Computed values

| Formula | Space group | System | Functional | Remark | Result |
|---|---|---|---|---|---|
| trigonal Cd$_{3}$HgMn$_{2}$Te$_{6}$ | #156 | - | DFT-r2SCAN | not the ground state | net magnetic moment 0.83 μB/atom |
| Mn2N | P63/mmc | +2.4% biaxial strain in the (0001) plane | TPSS | - | volume 9.0 Å³/atom |
| tetragonal MgGeP$_{2}$ (magnesium germanium phosphide) | #122 | - | LC-ωPBE+SOC | - | lowest optical phonon at the zone centre (negative if imaginary) 126.8 cm⁻¹ |
| trigonal HfSSe | #156 | -2.4% isotropic strain within the (0001) plane | PET-OMat-S+D3(BJ) (machine-learned potential) | without LO-TO splitting | highest zone-center phonon frequency 339 cm-1 |